Calculations on gallium-site indium adjacent to gallium-site iron in β-gallia [No. 12] (charge +1, spin 2, on the Ga site with 6 O at a mean 2.00 Å and the Ga site with 6 O at a mean 2.00 Å, about C1 symmetry, nucleus: Fe with 6 O at 1.82 to 2.10 Å, part of the defect and with the most spin) with DD-PBE0 on HSE06 geometries (remark: the ground state is unsure) yield an integrated spin magnetization in the atom's Voronoi volume of 3.668 electrons.

Calculations on the post-reaction complex of the ligand exchange NiCl₂ + In(CH₃)₃ → Ni(CH₃)Cl + In(CH₃)₂Cl in the gas phase (triplet spin state) with r2SCAN-D4//ωB97X-D3(BJ) (remark: not checked against measurements) yield a relative enthalpy at 298 K (vs. separated reactants) of -155.8 kJ/mol.

With rev-vdW-DF2//r2SCAN+rVV10, we obtain for the etch step (*N)(*O)2SiF + H2O(g) → (*O)2SiF(OH) + *NH (H2O breaking the Si-N back bond) on Si₂N₂O (amorphous, surface groups per nm²: 1.7 NH₂, 3.4 OH, 3.4 NH) (reacting Si (pre-reaction bonds Si–F 1.59, Si–O 1.62/1.62, Si–N 1.70 Å), 1.70 Å bond broken, 1.18 nm² slab cell) (remark: r2SCAN+rVV10 missed its lab check on barriers; a lower path may exist; its edge-sharing tetrahedra may be unusually reactive; one patch of a glass that a learned potential made; one site of one small amorphous model; the path runs on past a lower adduct; the surface is metastable, as it has a lower form) a barrier height ΔE‡ above the adsorbed pre-reaction complex of 1.57 eV, a relative TS energy (separated reactants = 0) of 0.77 eV and a back-reaction barrier from an intermediate of 1.14 eV.

With r2SCAN on HSE06 geometries, we obtain for Mg on Si's site next to N on C's site in 4H-SiC [P63mc] (4H polytype, charge +1, spin 1, on the hexagonal site of C and the quasi-cubic site of Si, about Cs symmetry, nucleus: Si with 4 C at 1.85 to 1.88 Å, 1.85 Å from the atom with the most spin, mean of 2 alike, the higher in isotropic coupling's size of 2 such) an integrated spin magnetization in the atom's Voronoi volume of -0.002 electrons.